Calculated properties

- zinc-blende gallium monophosphide, Fe$_{\mathrm{Ga}}$ center, 1 out of 16: DFT-PBE (remark: doubtful: the moment doesn't fit the electron count, so bands are partly filled on this k-mesh) total spin magnetic moment of the cell 4.214 Bohr magnetons, largest atomic spin magnetic moment 2.993 Bohr magnetons
- C$_2$Hf$_3$N(001) [I4/mmm], 6.9-Å-thick slab: DFT-r2SCAN E$_{vac}$ − E$_F$ 3.22 eV
- alpha-Al2O3 [R-3c], F substituting for O, 1 in 24: DFT-PBEsol cell length a 4.823 Å, unit-cell parameter c 13.09 Å, average of the 4 shortest interatomic distances from the doping site 2.073 Å, relative change in volume per atom 2.540 %
- MgPb$_2$ [P-6m2]: DFT-PBEsol (remark: doubtful) density of states within about 0.4 eV of the Fermi energy 0.403 states/eV per atom
- NiB [Cmcm], (001) surface, 8.9 Å film: DFT-PBEsol E$_{vac}$ − E$_F$ 5.31 eV
- Co$_3$Ge$_2$SiTi$_3$ [P-6]: DFT-r2SCAN density of states within about 0.4 eV of the Fermi energy 0.668 states/eV per atom
- Ge$_8$HfNb$_2$Ti [C222]: WC volume per atom 16.2 Å³ per atom
- CsAg3S2 [C2/m], (100) surface, 7.3 Å film: DFT-PBEsol ionization potential 4.11 eV
- MoN$_2$Nb [P-3m1]: DFT-PBEsol cell length a 2.932 Å, unit-cell parameter c 10.90 Å
- W2MoSi6 [C222]: SevenNet-0 (machine-learned potential) E$_{form}$ -0.43 eV atom⁻¹
- Ag$_3$CdLi$_2$ [P-3m1]: DFT (LDA) (remark: doubtful) mixing energy relative to AgCd and AgLi in the Pm-3m structure -31.17 meV/atom
- HfSSe [C2/m], sheet, 1 layer: DFT (LDA) ionization potential 5.98 eV
- Mo$_2$Ti [Fmmm]: DFT-r2SCAN density of states within about 0.2 eV of the Fermi energy 0.951 states/eV per atom, ⟨v$_F$⟩ 4.922 10⁵ m/s
- AlGaN$_3$Sc(010) [C2/c], 9.3-Å-thick slab: DFT-PBE ionization potential 4.16 eV
- Ag$_2$Cu$_2$In$_4$Ni$_5$Pd$_3$ [Cm]: SevenNet-0 (machine-learned potential) volume per atom 15.1 Å³ per atom
- Cd$_2$SSe(11-20) [R3m], 8.4-Å-thick slab: HSE06@PBE ionization potential 6.42 eV
- Cd2MgZnS3Te [Pm]: DFT-PBEsol calculated E$_{gap}$ 1.12 eV
- MoNW(11-20) [R3m], 7.2-Å-thick slab: DFT-PBEsol mean nearest-neighbour (NN) spacing 2.042 Å, distance between the top and bottom atomic planes of the slab 6.043 Å, min. internuclear distance 1.942 Å
- beta-trigermanium tetranitride(0001), 7.7-Å-thick slab: PBE+D3 CBM depth below vacuum 5.17 eV
- C$_6$NbTa$_5$(010) [C2/m], 9.5-Å-thick slab: SevenNet-0 (machine-learned potential) surface energy σ 2.76 J m⁻²
- LiPd2Sn [Fm-3m]: DFT (LDA) density of states within about 0.4 eV of the Fermi energy 0.403 states/eV per atom
- As$_2$K$_4$Zn(11-20) [R-3m], 5.7-Å-thick slab: PBEsol+D3(BJ) (remark: doubtful: it includes the strain energy of another functional's geometry) surface energy σ 0.45 J m⁻²
- CoNi$_2$Si$_6$(100) [Immm], 3.8-Å-thick slab: DFT (LDA) (remark: doubtful) density of states within about 0.2 eV of the Fermi energy 0.343 states/eV per atom
- Nb$_3$V(100) [Pmma], 4.8-Å-thick slab: DFT-PBE E$_{vac}$ − E$_F$ 3.78 eV